DFT results

A Pb-for-Ru substitution in intermetallic RuAl<sub>2</sub> (I4/mmm, no. 139) (with 11.1% lead) was studied in HSE06 (remark: doubtful: the moment doesn't fit the electron count, so bands are partly filled on this k-mesh), where its calculated HOMO-LUMO gap equals 0.000 eV, its total magnetic moment per cell equals 1.757 μ_B and its largest local spin magnetic moment μ<sub>spin</sub> equals 0.349 μ_B.

A Mg-for-Pd substitution (4-fold site) in palladium silicide Pd<sub>2</sub>Si (P31m, no. 157) (1/18 substitution) was studied in GAM (remark: doubtful: it includes the strain energy of another functional's geometry), where its substitution energy equals 1.62 eV.

Within PET-OMat-S (machine-learned potential), Y2CoIn (Cmcm) is found to have a mean atomic volume of 24.0 Å^3/atom.

Within r2SCAN, a neutral missing Zn atom (site 2 of 2) in Zn2Rh4HfMg (#123) (32-atom simulation cell) is found to have an electronic DOS in a window of about ±0.4 eV centered on the Fermi energy of 0.434 states/eV per atom.

the potassium sodium phosphide KNa<sub>2</sub>P (Pmmn, no. 59) was studied in PBEsol, where its G<sub>Hill</sub> equals 10.76 GPa, its polycrystalline Young's modulus (Hill) equals 26.74 GPa, its Hill-averaged Poisson ratio equals 0.243, its polycrystalline longitudinal sound velocity equals 4.257 km/s and its polycrystalline transverse sound velocity equals 2.480 km/s.

Within PET-MAD-S 1.6+D3(BJ) (machine-learned potential), a nanosheet of platinum palladium sulfide Pt<sub>3</sub>PdS<sub>8</sub> (R-3m, no. 166) (1 monolayer) is found to have a cleaving energy of 0.48 J/m^2.

The (110) surface of Ba2YOsO6 (Fm-3m) (8.8 Å film) was studied in r2SCAN (remark: not the ground state), where its average nearest-neighbour interatomic distance equals 2.137 Å, its geometric slab thickness excluding atomic radii equals 8.396 Å and its minimum distance between any two atoms equals 1.832 Å.

Within HISS, the (100) face of intermetallic Nb<sub>2</sub>WMo<sub>4</sub> (Fmm2, no. 42) (6.3 Å thick layer) is found to have a work function of 3.61 eV.

A N-for-O substitution (3-fold site) in zinc indium titanium oxide ZnIn<sub>2</sub>TiO<sub>6</sub> (R3, no. 146) (1/24 substitution) was studied in HSE12, where its calculated HOMO-LUMO gap equals 2.903 eV, its total magnetic moment per cell equals 1 μ_B and its largest local spin magnetic moment μ<sub>spin</sub> equals 0.696 μ_B.

Within LAK, a vanadium-for-Sn substitution in intermetallic Ti<sub>3</sub>Sn (Pm-3m, no. 221) (1/8 substitution) (remark: doubtful: it includes the strain energy of another functional's geometry) is found to have a substitution energy of 0.98 eV.

Within r2SCAN+D3(BJ)-ATM+SOC, a Si-for-Ge substitution in Mg<sub>2</sub>Ge<sub>2</sub>PAs<sub>3</sub> (C2, no. 5) (1/8 substitution) (remark: doubtful: it includes the strain energy of another functional's geometry) is found to have a substitution energy of -0.32 eV.

Within r2SCAN, a neutral Co vacancy in silver cobalt gallium fluoride AgCo<sub>2</sub>GaF<sub>8</sub> (Cmmm, no. 65) (24-atom simulation cell) (remark: not the ground state) is found to have a total magnetic moment per cell of 11 μ_B and a largest local spin magnetic moment μ<sub>spin</sub> of 3.052 μ_B.